{"formula": "a-InGaO (In:Ga = 1:1)", "case": "In atom (bonded to 5 O; 3.04 Å from the defect) at interstitial H (charge +1; as a hydroxyl; nearest metals In at 2.7 Å, In at 2.7 Å, In at 2.9 Å, Ga at 2.9 Å and In at 3.0 Å)", "xc": "r2SCAN meta-GGA", "remark": "not checked against measurements; a learned potential made the glass; without the cell's charged background, about 0.2 eV higher per unit of positive charge; with the core hole its sign may differ", "In 1s BE shift (initial state only) vs. mean In BE of the defect-free film [eV]": -0.26, "initial-state indium 1s core-electron binding energy minus that of the same atom without the defect [eV]": 0.04}
{"formula": "gas-phase reaction Mo(NEtMe)6 + H2O → Mo(NEtMe)5(OH) + HNEtMe", "xc": "PBE0-D3(BJ)", "absolute wavenumber of the transition state's imaginary normal mode [cm-1]": 173, "O-H distance of the breaking bond at the TS [Å]": 1.381, "Mo-N distance of the breaking bond at the TS [Å]": 2.459, "d_TS(N-H), forming bond [Å]": 1.097, "d_TS(Mo-O), forming bond [Å]": 2.607}
{"formula": "SiMe3(OMe) adsorbed on hydroxylated anatase TiO2(001), with 4.7 terminal OH per nm²", "case": "adsorbed as the whole molecule, 0.78 per square nanometre", "xc": "r2SCAN+rVV10", "remark": "the real surface's reconstruction is left out", "minimum H-bond length, surface O-H···O (H···acceptor distance) [Å]": 1.59, "maximum adsorption-induced Si–O bond length change [Å]": 0.029, "maximum adsorption-induced C–O bond length change [Å]": 0.016}
{"formula": "an isolated pair of neutral Ar and Re atoms", "case": "lowest electronic state found, head-on collision, by centre-of-mass energy", "xc": "scalar-relativistic MP2", "remark": "not checked against measurements; lacks spin-orbit coupling, which matters here", "turning-point distance for a collision energy of 1 eV [Å]": 2.441, "turning-point distance for a collision energy of 3 eV [Å]": 2.035, "turning-point distance for a collision energy of 10 eV [Å]": 1.668, "turning-point distance for a collision energy of 30 eV [Å]": 1.373, "turning-point distance for a collision energy of 100 eV [Å]": 1.077}